r2SCAN+rVV10 run on delafossite PdCoO2 (space group R-3m), Co-site B (B_Co), on 1 of 7 sublattice sites finished: substitution energy = -0.42 eV
vdW-DF-C09 run on Cu2InGaTe4 (space group I-42m), In-site Al (Al_In), on 1 of 4 sublattice sites finished: substitution energy = -0.36 eV
PBEsol run on Ca2Cu4PtGe3 (space group C222), Ge-site As (As_Ge) (4-fold site), on 1 of 9 sublattice sites finished: substitution energy = -0.06 eV
SevenNet-l3i5 (machine-learned potential) run on Hf5TiC3N3 (space group P3m1), C-site B (B_C) (site 1 of 3), on 1 of 9 sublattice sites finished: substitution energy = 1.19 eV
MACE-MPA-0 (machine-learned potential) run on strontium scandate (space group Cmcm), Sr-site K (K_Sr), on 1 of 6 sublattice sites finished: substitution energy = 3.18 eV
PBEsol run on CaYPd5Ge2 (space group P4/mmm), Ge-site As (As_Ge), on 1 of 8 sublattice sites finished: substitution energy = -0.18 eV
HSE06 run on YZrBi (space group I4/mmm), Bi-site Pb (Pb_Bi), on 1 of 10 sublattice sites (remark: doubtful: it includes the strain energy of another functional's geometry) finished: substitution energy = 0.61 eV
PET-OMat-S (machine-learned potential) run on A15 triniobium aluminide (space group Pm-3n), Nb-site Ir (Ir_Nb), on 1 of 24 sublattice sites finished: substitution energy = -1.27 eV
PBEsol run on Fe6Co3Pt4Ni3 (space group Cmmm), Fe-site Al (Al_Fe) (next to 2 Co, 4 Fe, 2 Ni and 4 Pt), on 1 of 12 sublattice sites finished: substitution energy = -1.43 eV
PET-MAD-S 1.6 (machine-learned potential) run on Sc4ZrN4 (space group I4/m), Bi substituting for Sc, 1 in 16 finished: substitution energy = 6.26 eV
HSE06 run on chalcopyrite silver aluminium selenide, Ag-site Pb (Pb_Ag), on 1 of 10 sublattice sites (remark: doubtful: it includes the strain energy of another functional's geometry) finished: substitution energy = 1.99 eV
BLYP run on Y2HfPt3Si4 (space group P-4m2), Au substituting for Pt (8-fold site), 1 in 9 (remark: doubtful: it includes the strain energy of another functional's geometry) finished: substitution energy = 1.25 eV
PBEsol run on BaTiO3 (space group Amm2), Er substituting for Ti, 1 in 8 finished: substitution energy = 1.94 eV
r2SCAN run on Ca2AgZn2P3 (space group P63/mmc), Ge substituting for P (4-fold site), 1 in 18 finished: substitution energy = 1.22 eV
HSE06 run on Au2Ag7Sn3 (space group Amm2), Sn-site Al (Al_Sn) (next to 6 Ag and 6 Sn), on 1 of 9 sublattice sites finished: substitution energy = -0.33 eV
r2SCAN run on Ga3Al3P5As (space group P2), Ge substituting for Al (next to 1 As and 3 P), 1 in 6 finished: substitution energy = 2.25 eV
HSE06 run on VH4O2Cl2 (space group C2/m), Cl-site S (S_Cl), on 1 of 10 sublattice sites (remark: not the ground state; doubtful: it relaxed to a cell whose proportions differ from the given one's by over 8%) finished: substitution energy = 1.54 eV
SevenNet-0 (machine-learned potential) run on BaSr2S3 (space group Immm), S-site O (O_S) (site 1 of 2), on 1 of 15 sublattice sites finished: substitution energy = -0.36 eV
rev-vdW-DF2 run on Ta2WSe2Te4 (space group P3m1), As substituting for Se (site 1 of 2), 1 in 8 (remark: doubtful: it includes the strain energy of another functional's geometry) finished: substitution energy = 1.05 eV
MACE-MPA-0+D3(BJ) (machine-learned potential) run on La2PbI2 (space group P-3m1), Y substituting for La, 1 in 14 finished: substitution energy = 0.28 eV
PET-OMat-S (machine-learned potential) run on Nb2Pd (space group P4/nmm), Nb-site Hf (Hf_Nb) (next to 13 Nb and 1 Pd), on 1 of 16 sublattice sites finished: substitution energy = 0.21 eV
rVV10 run on BeSe (space group P4/nmm), P substituting for Se, 1 in 16 finished: substitution energy = 1.98 eV
PBEsol run on Sc2TiInO (space group P4/mmm), Ti-site Sn (Sn_Ti), on 1 of 6 sublattice sites finished: substitution energy = 1.31 eV
SOGGA run on LaPtSi2 (space group C2/c), Si-site Ge (Ge_Si) (3-fold site), on 1 of 16 sublattice sites (remark: doubtful: it includes the strain energy of another functional's geometry) finished: substitution energy = 0.08 eV
MACE-MPA-0 (machine-learned potential) run on BiAlF6 (space group R-3), Bi-site Sn (Sn_Bi), on 1 of 4 sublattice sites finished: substitution energy = 0.84 eV
PET-OMAD-S (machine-learned potential) run on Hf4Zr3C2N5 (space group Cm), S substituting for C (next to 3 Hf and 3 Zr), 1 in 6 finished: substitution energy = -0.29 eV
MACE-MPA-0 (machine-learned potential) run on Ti2Rh (space group I4/mmm), Ti-site Cu (Cu_Ti), on 1 of 18 sublattice sites finished: substitution energy = 1.04 eV
PET-OMAD-S (machine-learned potential) run on Co4InSe8 (space group F-43m), In-site Sn (Sn_In), on 1 of 4 sublattice sites finished: substitution energy = 0.32 eV
OFR2 run on scheelite-type barium tungstate, W-site Hf (Hf_W), on 1 of 8 sublattice sites (remark: doubtful: it includes the strain energy of another functional's geometry) finished: substitution energy = 2.29 eV
r2SCAN+rVV10 run on Cs2K2ZnSb2 (space group R-3m), Sb-site As (As_Sb), on 1 of 8 sublattice sites finished: substitution energy = 0.00 eV
PBEsol run on In3BN4 (space group P-43m), B-site Be (Be_B), on 1 of 8 sublattice sites finished: substitution energy = 0.27 eV
PBEsol run on GaAl3N2P2 (space group P3m1), B substituting for Ga, 1 in 4 (remark: doubtful: the cell isn't fully relaxed) finished: substitution energy = -0.47 eV